{"compound": "Cu (copper)", "space_group": "Fm-3m", "system": "[010]-oriented step edge on the (100) face, no reconstruction, monolayer-high, from the (701) vicinal surface with 12.5 Å wide terraces", "method": "GGA-PBEsol", "remark": "such dipoles came out smaller than the few measured ones", "electric dipole moment of one repeat length of step (positive for work function change ΔΦ < 0) [D]": 0.100}
{"compound": "GaN(0001) having three Ga–OH and one Ga–H2O per four top-layer Ga atoms, with 1.0 Ga–OH per nm² then converted to Ga–F", "system": "reaction OH(surface) + 1/2 F2(g) → F(surface) + 1/2 O2(g) + 1/2 H2(g), 1.05 nm² surface cell", "method": "HSE06//r²SCAN+rVV10", "remark": "not checked against measurements; the polar slab has an unscreened field; the starting surface has a lower form", "average reaction energy from zero to this coverage [eV]": -0.70}
{"compound": "W((CH3)3CN)2(CH3NCH2)(N(CH3)2) adsorbed on Si-terminated tetragonal WSi2(112)", "method": "RPBE//rev-vdW-DF2", "remark": "the same calculation in rev-vdW-DF2 missed its lab check", "formation energy w.r.t. W(s) + CH4(g) + NH3(g) + H2(g) [eV]": 13.11}
{"compound": "model SiOCH: methylated a-SiO2, 2.8 Si-CH3 nm⁻², 1.4 OH nm⁻²", "system": "HCOOH adsorbed, 1.45 nm² supercell", "method": "transition-state theory on r²SCAN+rVV10", "remark": "not checked against measurements; one patch of a glass that a learned potential made; the slab may have a lower form", "activation energy for molecular desorption from the Arrhenius equation at 250 °C [eV]": 0.68, "log10 of the desorption prefactor of the molecularly adsorbed species in s⁻¹ at 250 °C": 16.6, "log10 of the molecular desorption rate constant in s⁻¹ at 150 °C": 8.5, "log10 of the molecular desorption rate constant in s⁻¹ at 250 °C": 10.0, "log10 of the molecular desorption rate constant in s⁻¹ at 350 °C": 11.1, "log10 of the molecular desorption rate constant in s⁻¹ at 450 °C": 11.8}